Calculated properties

compound & case & theory & remark & result \\
\hline
amorphous Ga-Zn oxide (Ga:Zn = 2:1) & Zn atom (bonded to 5 O; to 6 O without the defect; 2.97 Å from the defect) at an O vacancy with one H 2.5 Å away (charge -1; as H on metal; the missing O was bonded to 2 Ga and 2 Zn; the metals nearest to the vacant site are Zn at 1.6 Å, Ga at 2.1 Å, Ga at 2.2 Å, Zn at 2.4 Å and Ga at 3.6 Å) & r2SCAN meta-GGA & such values missed their lab check; a learned potential made the glass; metals trap two of the electrons & ⁶⁷Zn quadrupole coupling C_Q (eQV_zz/h) 21.5 MHz; electric field gradient asymmetry parameter 0.44 \\
amorphous In-Zn oxide (In:Zn = 1:5) & Zn atom (bonded to 5 O; 3.97 Å from the defect) at an O vacancy holding two H (charge +2; as one H on metal and a hydroxyl; the missing O was bonded to 2 In and 2 Zn; nearest metals Zn at 1.8 Å, In at 2.4 Å, In at 2.4 Å, Zn at 2.8 Å and Zn at 3.6 Å) & HSE06 on r²SCAN geometries & such values missed their lab check; a learned potential made the glass & ⁶⁷Zn quadrupole coupling C_Q (eQV_zz/h) 6.1 MHz \\
amorphous gallium zinc oxide with an atomic Ga:Zn ratio of 1:5 & Zn atom (bonded to 4 O; 3.61 Å from the defect) at an O vacancy with one H 2.5 Å away (charge -1; as H on metal; the missing O was bonded to 1 Ga and 3 Zn; the metals nearest to the vacant site are Ga at 1.6 Å, Zn at 1.6 Å, Zn at 1.7 Å, Zn at 2.5 Å and Ga at 3.2 Å) & LAK on r²SCAN geometries & such values missed their lab check; a learned potential made the glass; metals trap two of the electrons, and in HSE06 such forms are almost never as stable as charge +1 & ⁶⁷Zn quadrupole coupling C_Q (eQV_zz/h) -22.3 MHz \\
amorphous indium zinc oxide with an atomic In:Zn ratio of 1:2 & Zn atom (bonded to 4 O; 3.39 Å from the defect) at interstitial H (charge -1; as H on metal; nearest metals Zn at 1.6 Å, In at 2.2 Å, Zn at 2.4 Å, Zn at 3.1 Å and In at 3.3 Å) & r2SCAN meta-GGA & such values missed their lab check; a learned potential made the glass; usually not the lowest form at this charge & ⁶⁷Zn quadrupole coupling C_Q (eQV_zz/h) 18.0 MHz; electric field gradient asymmetry parameter 0.66 \\
amorphous In-Ga-Zn oxide (In:Ga:Zn = 1:3:6) & Zn atom (bonded to 4 O; 3.90 Å from the defect) at interstitial H (charge +1; as a hydroxyl; nearest metals Ga at 2.4 Å, Zn at 2.6 Å, Zn at 2.6 Å, Ga at 2.8 Å and Zn at 3.1 Å) & LAK on r²SCAN geometries & such values missed their lab check; a learned potential made the glass & ⁶⁷Zn quadrupole coupling C_Q (eQV_zz/h) 24.7 MHz \\
amorphous gallium zinc oxide with an atomic Ga:Zn ratio of 1:2 & Zn atom (bonded to 3 O; 3.89 Å from the defect) at an O vacancy (charge 0; the missing O was bonded to 1 Ga and 3 Zn; nearest metals Zn at 1.6 Å, Zn at 1.7 Å, Ga at 1.8 Å, Zn at 2.3 Å and Zn at 3.5 Å) & LAK on r²SCAN geometries & such values missed their lab check; a learned potential made the glass & ⁶⁷Zn quadrupole coupling C_Q (eQV_zz/h) 47.2 MHz \\
amorphous indium zinc oxide with an atomic In:Zn ratio of 1:3 & Zn atom (neighbours O at 1.88, 1.93 and 1.94 Å; nearest metal Zn at 3.01 Å; 2.13 Å from the defect) at an O vacancy (charge +2; the missing O was bonded to 4 Zn; nearest metals Zn at 1.8 Å, Zn at 1.9 Å, Zn at 2.0 Å, Zn at 2.1 Å and Zn at 3.0 Å) & LAK on r²SCAN geometries & such values missed their lab check; a learned potential made the glass & ⁶⁷Zn quadrupole coupling C_Q (eQV_zz/h) 51.3 MHz; electric field gradient asymmetry parameter 0.33 \\
amorphous gallium zinc oxide with an atomic Ga:Zn ratio of 1:1 & Zn atom (bonded to 4 O; 3.43 Å from the defect) at interstitial H (charge +1; as a hydroxyl; nearest metals Zn at 2.2 Å, Ga at 2.3 Å, Zn at 2.4 Å, Zn at 2.6 Å and Ga at 2.6 Å) & r2SCAN meta-GGA & such values missed their lab check; a learned potential made the glass & ⁶⁷Zn quadrupole coupling C_Q (eQV_zz/h) -18.5 MHz; electric field gradient asymmetry parameter 0.02 \\